Simulation summary

| compound | space group | case | theory | remark | result |
|---|---|---|---|---|---|
| the transition state of the gas-phase ligand exchange Al(CH3)2Cl + TiCl4 → Al(CH3)Cl2 + Ti(CH3)Cl3 | - | singlet path | ωB97X-D3(BJ) | - | magnitude of the imaginary frequency 44 cm-1; total Hirshfeld charge on the first reactant's atoms 0.12 e |
| α-cristobalite SiO2(101) slab bearing 4.9 single silanols (≡Si-OH) per square nanometer of surface | - | band of the bend of OH bonded to Si (mixed with the Si-O stretch of OH bonded to Si; motion of the slab's own bonds; 3 modes per cell) at the reacting site after the step O-H* + HfI4 → O-HfI3* + HI, lateral cell size 1.6 nm² | HSE06-D3(BJ) | such values missed their lab check in r2SCAN+rVV10; the product may have lower forms; less sure, as it couples to atoms that were held | harmonic wavenumber (intensity-weighted mean) 876 cm-1 |
| EtSH adsorbed on Ge(100)-(2×1), with one SH and one H on each dimer, and every SH on the same side of the row | - | not dissociated, surface concentration 0.78E14 cm-2 | r2SCAN+rVV10 | - | net Bader charge on the adsorbate 0.00 e; vacuum level shift on adsorption -0.05 eV |
| NiF2 (110) | - | reaction Ni(Me2amd)* + F* + H(Me2amd)(g) → Ni(Me2amd)2* + HF(g) (Me2amd = N,N'-dimethylacetamidinate) at a top Ni atom (originally bonded to 5 F), lateral cell area of 1.20 nm² | HSE06-D3(BJ)//r2SCAN+rVV10 | not checked against measurements; crowded by its periodic images | reaction energy of the ligand's uptake 1.27 eV |
| copper on Si sites in the B20 CoSi(001) / Ti-terminated TiN(111) coincidence interface | - | 1 solute per 1.15 nm², 6:15 surface unit cell match, twist angle 0°, TiN strain 1.5% and -2.4% | PBEsol | not checked against measurements; an idealized interface, with no sites tried inside the TiN; the interface was relaxed in a higher electronic state | segregation energy from a substitutional site in bulk CoSi (negative if bound) (most stable site) -0.59 eV |
| zinc-blende AlP | F-43m, no. 216 | H_i, q = -1, no scattering by free electrons or holes | r2SCAN + T-matrix and Boltzmann transport | this method missed its lab check on dopants that give free carriers; the defect's scattering is probably a little low | threshold defect concentration (lowering the lattice thermal conductivity at 300 K by 10%) 3.5e+18 cm⁻³; threshold defect concentration (lowering the lattice thermal conductivity at 300 K by 50%) 7.9e+19 cm⁻³ |
| HfZrO4 | Pc, no. 7 | Al_Zr-N_O pair, polar o-phase, alternating Hf/Zr (001) layers, q = +3, 3-coordinate O site, defect point group C1 | HSE06 at r2SCAN's lattice | - | mean distance from N to 2 O neighbours (for the defect's N) 1.332 Å; mean distance from Al to 3 O neighbours (for the defect's Al) 1.826 Å |
| a-InZnO (In:Zn = 5:1) | - | In atom (bonded to 5 O; 3.98 Å from the defect) at an O vacancy holding one H (charge -1; as H on metal; the missing O was bonded to 3 In; nearest metals In at 1.7 Å, In at 2.0 Å, In at 2.3 Å, In at 2.9 Å and Zn at 3.4 Å) | LAK on r2SCAN geometries | such values missed their lab check, which had only other elements; a learned potential made the glass; the structure isn't a minimum in HSE06; it may ionize in a larger cell; metals trap two of the electrons, and in HSE06 such forms are almost never as stable as charge +1 | quadrupole coupling C_Q of ¹¹⁵In -133 MHz |
| hydroxylated monoclinic HfO2(-111), with 2.3 terminal OH and 2.3 bridging OH per nm² | - | C atom (in C12H15HfO; bonded to 3 C and Hf; one of 2 alike) of the adsorbed product of the step O-Hf(MeCp)2(OMe)* + H2O → O-Hf(MeCp)2(OH)* + MeOH (earlier: Hf(MeCp)2Me(OMe) binds at O-H and loses Me as CH4), coverage 0.76 per nm² | PBEsol ΔSCF on r2SCAN+rVV10 geometries | not checked against measurements; the product may have lower forms | core-level C 1s binding-energy shift (relative to C bonded to 3 C and Hf in gaseous Hf(MeCp)2Me(OMe)) -0.17 eV |
| polar Pca2_1 ZrO2(001) slab between the Ti faces of two TiN(111) electrodes shorted together | - | 8 cation planes thick, rock-salt TiN strained to fit the film, abrupt single-domain model, polarization counted from cubic fluorite, with 1/2 O added and 1/2 H added for each outermost cation at its top interface, at the bottom electrode | PBEsol with a finer k-mesh on r2SCAN+rVV10 geometries | the same calculation in r2SCAN+rVV10 missed its lab check; a band edge is near the Fermi level in r2SCAN+rVV10, so carriers may spill into the film; electrons in the film probably pin an interface's barrier; includes any change in the interface's bonding | change in the electron barrier on polarization switching (pointing away from the electrode minus toward it) 0.50 eV |
| Mo2C | Pbcn, no. 60 | interstitial N (N_i) diffusion, N on the C site with that atom kicked out in the ground state, along the fastest diffusion direction, [001], NH3 and H2 at 1 bar each, assuming a dilute solution and no compound formation | PBEsol + harmonic transition-state theory on rescaled r2SCAN geometries and vibrations | not checked against measurements; the lowest interstitial has a host atom off its site, which may take a high barrier to reach; in the undisturbed crystal it would dissolve less, bind to vacancies more strongly and perhaps move faster; one saddle of the network is mostly a move of host atoms, with an assumed prefactor; reaching this path from the most stable site may cost more | log10 of the permeability in atoms/(m s) (100 °C) -16.2; log10 of the permeability in atoms/(m s) (400 °C) 1.6; log10 of the permeability in atoms/(m s) (800 °C) 10.0 |
| a-Sc2O3 | - | one H2 molecule, at one cell's bottleneck, in a ring of 4 Sc and 4 O atoms, centred 1.71 Å from the nearest atom of the undisturbed glass, closest contact H to O 1.76 Å, at the transition state | r2SCAN+rVV10 | a learned potential made the glass; for the intact gas, which may also react with the glass | Bader charge of the molecule -0.06 e; bond length in the molecule 0.756 Å; largest displacement of an atom of the glass 0.41 Å; strain energy of the glass 0.48 eV |
| reaction Ru(Me-amd)2(CO)2* → Ru(CH3NC(CH3)NCH2)(Me-amd)(CO)2* + H* on Ru(10-15) precovered with 5.9 CO per nm² | - | 1.69 nm² cell, Me-amd: N,N'-dimethylacetamidinate | r2SCAN+rVV10//rev-vdW-DF2 | the same calculation in rev-vdW-DF2 missed its lab check on clean surfaces' barriers; it binds differently on the clean surface | energy of the transition state less that on the clean surface, both relative to the gas 0.40 eV |
| a-In–Ga–Zn–O with cation ratio In:Ga:Zn = 3:2:1 | - | O atom (bonded to 2 In and 1 Ga; 3.99 Å from the defect) at interstitial H (charge +1; as a hydroxyl; nearest metals Ga at 2.4 Å, In at 2.6 Å, Ga at 2.7 Å, Ga at 2.7 Å and In at 3.2 Å) | LAK on r2SCAN geometries | such values missed their lab check; a learned potential made the glass; the sign means little, as η is near 1 | quadrupole coupling C_Q of ¹⁷O 4.76 MHz |
| the reaction Hf(N(CH3)2)3(Cp)* → Hf(N(CH3)2)3* + (Cp)* on Hf/N-terminated HfN(100) | - | - | optB88-vdW//rev-vdW-DF2 | this method puts whole depositions too far uphill | reaction energy (each species adsorbed separately) -0.97 eV |
| Al-vacancy defect near the interface of pseudomorphically strained Al0.5Ga0.5N on GaN(0001) | - | 6.0 Å inside Al0.5Ga0.5N, measured from interface 2 with the N-polar (000-1) face of GaN, bonded to 4 N | HSE06 | one site in one model; the defect moves or rebonds away from this site | net spin moment (charge state +2) 1 μB; shortest distance across the vacancy, N-N (charge state +2) 1.42 Å; largest Hirshfeld spin of one atom, on N (charge state +2) 0.58 μB |
| alpha-Al2O3 | R-3c, no. 167 | Ca_Al-Y_Al pair, charge 0, spin 1/2, about C1 symmetry, nucleus: Al with 6 O at 1.81 to 1.98 Å, 1.96 Å from the atom with the most spin | DD-PBE0 on HSE06 geometries | the sign means little, as η is near 1 | quadrupole coupling eQVzz/h of ²⁷Al 3.65 MHz |
| cleavage of the Si–O bond in the cluster model Si(NH2)(OH)2–OSiH3 of silicon oxynitride by HF2⁻ and NH4⁺ in water | - | associative alternative to the most favorable pathway found, 1 M etchant as a preformed complex, 3 added explicit waters | ωB97M-V/C-PCM//B3LYP-D4 | this method missed its lab check; the vibrations don't confirm a saddle | Gibbs energy barrier at 25 °C (largest rise from the reactants or any minimum reached first) 75.3 kJ/mol |
| a free-standing (010) film of 6 cation layers cut from polar orthorhombic (Pca21) HfO2 | - | polar axis c, 2×1 cell, bare, doped with 2 Gd for Hf and 1 O vacancy per 53 Å² cell, dopants in the second cation layer at the face with the higher vacuum level before doping | r2SCAN on r2SCAN+rVV10 geometries | the same calculation in r2SCAN+rVV10 missed its lab check; includes the doped film's leaving its phase with the dopants in the middle | segregation energy from the film's middle (negative if favorable) 0.068 eV per Gd |
| bulk PbF2 crystal | Fm-3m | etch reaction PbF2(s) + 2 H2(g) → PbH2(g) + 2 HF(g) | HSE06-D3(BJ)//r2SCAN+rVV10 | only r2SCAN+rVV10 has a lab check's verdict | overall reaction energy per atom removed 4.23 eV |
| wurtzite AlN | - | Hf_Al, μ_tot(q = +1) = 0 μB, μ_tot(q = 0) = 1 μB | HSE06 | such values missed their lab check | relaxation energy (charge +1, from the geometry of charge 0) 1.05 eV; Huang Rhys factor (charge +1, from the geometry of charge 0) 23; effective phonon energy (charge +1, along the +1/0 configuration coordinate) 40 meV; relaxation energy (charge 0, from the geometry of charge +1) 0.74 eV; Huang Rhys factor (charge 0, from the geometry of charge +1) 16; effective phonon energy (charge 0, along the +1/0 configuration coordinate) 37 meV |
| diamond cubic Si | Fd-3m | Bi on Si's site next to interstitial N, net spin 1 μB at charge +1 and 0 μB at charge 0 | r2SCAN | such energies were too low in their lab check | vertical emission energy if radiative (electron capture at charge +1) 0.31 eV; vertical photoionization energy (hole release from charge +1) 0.47 eV |
| otherwise unpassivated InP(110) surface | - | reaction H* + H* → H2(g) (recombinative desorption) at two top atoms that face each other across a trough (In-H and P-H), 1.47 nm² slab cell | transition-state theory on r2SCAN+rVV10 | this method missed its lab check on barriers | log10 of the rate constant of crossing the barrier in s⁻¹ (400 °C) 8.0; log10 of the rate constant of crossing the barrier in s⁻¹ (550 °C) 8.9; log10 of the rate constant of crossing the barrier in s⁻¹ (700 °C) 9.5 |
| alpha-As2Se3 | - | Pt_i | r2SCAN+rVV10 | - | distance from the Pt atom to its nearest neighbour, Se (charge +2) 2.47 Å; distance from the Pt atom to its nearest neighbour, As (charge 0) 2.38 Å; distance from the Pt atom to its nearest neighbour, As (charge -2) 2.39 Å |
| amorphous In-Ga-Zn oxide (In:Ga:Zn = 1:3:2) | - | Ga atom (bonded to 5 O; 2.69 Å from the defect) at interstitial H (charge -1; as a hydroxyl; nearest metals Ga at 2.4 Å, Ga at 2.7 Å, Ga at 2.7 Å, In at 2.7 Å and In at 2.8 Å) | r2SCAN | not checked against measurements; a learned potential made the glass; metals trap two of the electrons, and in HSE06 such forms are almost never as stable as charge +1; without the cell's charged background, about 0.2 eV higher per unit of positive charge; with the core hole its sign may differ | initial-state Ga 1s binding-energy shift (relative to its element's mean in the defect-free film) -0.06 eV; initial-state Ga 1s binding-energy shift (relative to the same atom without the defect) -0.06 eV |
| Al2Sc | Fd-3m, no. 227 | O_i-v_Al pair | RPBE | not checked against measurements | formation energy relative to that of O's most stable site (extreme Al-rich limit, where a native defect costs no energy) 1.39 eV; formation energy relative to that of O's most stable site (extreme Sc-rich limit, where a native defect costs no energy) 0.47 eV; formation energy relative to that of O's most stable site (chemical potentials midway between their two extremes) 0.93 eV |
| (010) 180° domain wall in orthorhombic Pca21 ZrO2 | - | tetragonal displacement pattern conserved, zero shift between polar layers, (εa, εb) = (0%, -3%) perpendicular to P | HSE06 on r2SCAN+rVV10 geometries | not checked against measurements | barrier for the whole wall to move one step (with oxygen staying in its cation tetrahedron) 17.5 mJ/m² |
| HfSiO4 | I41/amd, no. 141 | Ni_Hf, μ_tot(q = +1) = 3 μB, μ_tot(q = 0) = 2 μB | DD-r2SCAN | such values missed their lab check | vertical emission energy if radiative (electron capture at charge +1) 6.17 eV; vertical photoionization energy (electron release from charge 0) 8.17 eV; vertical emission energy if radiative (hole capture at charge 0) 0.41 eV; vertical photoionization energy (hole release from charge +1) 2.42 eV |
| CuAl2 | I4/mcm, no. 140 | random substitution of copper by rhenium, Cu-site fraction 9%, overall site fraction 2.9/100 | PBEsol | - | typical distance from Re to the nearest Re 4.78 Å; typical distance from Re to the nearest Cu 2.51 Å; typical distance from Re to the nearest Al 2.56 Å; typical distance from Cu to the nearest Cu 2.40 Å; typical distance from Cu to the nearest Al 2.54 Å; typical distance from Al to the nearest Al 2.71 Å |
| formation of Ti(OH)3(OC(O)(CH3)) and Ti(OH)4 from Ti(OH)3(OTi(OH)3) and CH3COOH in water | - | pure water as a continuum only, non-dissociated solutes at 1 mol/L | LC-ωPBE-D3(BJ)/SMD//B3LYP-D4 | checked against only a few measurements | Gibbs energy of reaction at 25 °C 21.2 kJ/mol |
| *MoI4 → *MoI3 + *I on NH*-precovered Mo(110), 10.7 NH* nm⁻² | - | simulation cell of 1.12 nm² in the surface plane | harmonic transition-state theory on optB88-vdW//rev-vdW-DF2 | the same calculation in rev-vdW-DF2 missed its lab check on clean surfaces' barriers; the barrier may be far too high, as the path may not begin at the reactant's lowest pose; the layer rearranges into a higher form than its reference, and a lower one may exist; may be too fast, as any rise to the separated fragments isn't counted | log10 of the reaction probability per collision from the gas (300 °C, if the layer doesn't block it) 0.0 |
| oxygen monovacancy in the near-interface region of HfO2/SiO2 on (001) Si0.75Ge0.25 under Si-matched in-plane strain | - | 2.5 Å into amorphous SiO2 from interface 1, the upper Si0.75Ge0.25(001) face against SiO2, site bonded to 2 Si | TASK | one site in one model; the same calculation in HSE06 missed its lab check | effective correlation energy U (charge +1) -2.46 eV |